Calculated properties

Formula	Case	Method	Remark	Integrated IR absorption intensity per cell, summed over both in-plane polarisations [km/mol]
α-cristobalite SiO2(101) with 4.9 single silanols per nm²	band of the torsion of OH bonded to Si (one mode per cell) at the reacting site after the step Hf-O-H* + ZnEt2 → Hf-O-ZnEt* + C2H6 (earlier: HfCl4 binds at O-H and loses Cl as HCl, then H2O replaces the grafted group's Cl with OH, releasing HCl (three times)), 1.6 nm² cell	DFT (PBEsol)	not checked against measurements; another conformer than in r2SCAN+rVV10; the product may have lower forms; rough, from few k-points	8.2